Nb₃Cd₂N in P4₁32 was studied in r²SCAN, where its bulk modulus equals 184 GPa.
Within r²SCAN+rVV10, K₈Pb₃HgCl₁₆ in C2/m is found to have a bulk modulus of 22 GPa.